DFT results

Crystal  Symmetry  System  Theory  Remark  Work function [eV]
(010)-oriented ZrWMoN2 surface  Cc, no. 9  10.4 Å thick film  r2SCAN  -  3.26
(110)-oriented VMnFeGa surface  F-43m, no. 216  4.0 Å thick film  r2SCAN+rVV10  doubtful  4.45
Ni2Ga2Al  -  (11-20)-oriented slab, ~8 Å thick, indexed on the ordered crystal's axes, outermost Al replaced by Sn  r2SCAN  -  4.70
(10-10)-oriented TiTaC2 surface  P-3m1, no. 164  8.9 Å thick film  MS-PBEl  -  3.99
(101)-oriented V2MoRu3 surface  P4/mmm, no. 123  11.1 Å thick film  PBEsol  -  4.01
YGaI  P-3m1  sheet, 1 layer  SG4  -  4.08
(110)-oriented MgHfNi2Bi2 surface  I-42d, no. 122  6.5 Å thick film  PBEsol  doubtful  4.13
Ta2Nb2C3  -  (11-20)-oriented slab, ~8 Å thick, indexed on the ordered crystal's axes, outermost Ta replaced by W  HSE06  -  3.94
(11-20)-oriented Ti4InC2P surface  P-6m2, no. 187  7.8 Å thick film  LDA  -  3.96
(11-20)-oriented Sc2InSe surface  P6_3/mmc, no. 194  7.3 Å thick film  BEEF-vdW  -  3.39
(100)-oriented Nb8Mn surface  I4/mmm, no. 139  9.7 Å thick film  r2SCAN+rVV10  -  3.82
TiTaB3  Cmcm  (001) surface, 10.7 Å film  r2SCAN  -  4.35
TbIr2Ge2  -  (100) film, about 8 Å thick, with Rh for the outermost Ir  PBEsol  -  4.26
(001)-oriented Ta2Mn surface  I4/mmm, no. 139  4.8 Å thick film  r2SCAN+rVV10  -  4.07
Ta4Rh5  I4/mmm  (100) surface, 12.6 Å film  r2SCAN  -  4.28
Au3SbBi2  -  (100)-oriented slab, thickness ≈ 14 Å, indexed as {11-20} in the underlying hexagonal cell, As substituted for the outermost Bi  HISS  doubtful: this k-mesh is coarse for a metal  5.06
SnAsSe3  P6_3mc, no. 186  2D form, 3-layer slab  MS-PBEl  -  4.97
(100)-oriented Mg5Sb surface  Cmmm, no. 65  6.6 Å thick film  HSE06  -  3.83
(10-10)-oriented La3CrAl3Ge2 surface  P-62m, no. 189  18.6 Å thick film  HSE06  -  2.55
In2SeS  P2/m  (100) surface, 9.3 Å film  PBEsol  -  4.98
(0001)-oriented IrAl3 surface  P6_3/mmc, no. 194  15.5 Å thick film  HSE06  -  3.66
(010)-oriented TaCo6Al5 surface  Cmmm, no. 65  6.1 Å thick film  PBEsol  -  4.99
(10-10)-oriented Ni3Au2CuSn6 surface  P-3m1, no. 164  3.5 Å thick film  LDA  -  4.48
BaCaZn  C2/m  (010) surface, 6.7 Å film  r2SCAN+SOC  -  2.45
(110)-oriented Sr2PdAg surface  Fm-3m, no. 225  7.9 Å thick film  mTASK  -  1.65
(100)-oriented MoRu surface  C2, no. 5  3.5 Å thick film  vdW-DF-cx  -  4.04
Sr2Zn6Ga3  -  (10-10)-oriented slab, ~13 Å thick, indexed on the ordered crystal's axes, outermost Ga replaced by Al  SOGGA  -  3.30
(11-20)-oriented KRhF6 surface  R-3, no. 148  11.2 Å thick film  PBEsol  -  7.77
dihafnium silicide  -  (100)-oriented slab, thickness: approx. 10 Å  r2SCAN  -  2.91
(110)-oriented Ca4AgCuN2 surface  Amm2, no. 38  5.7 Å thick film  HISS  doubtful  2.88
(110)-oriented ordered PdIn0.5Al0.5 surface  P4/mmm, no. 123  17.3 Å thick film  r2SCAN  -  4.64
TaSSe  -  neutral sulfur vacancy in a sheet, 36-atom host supercell  PBEsol  doubtful  5.50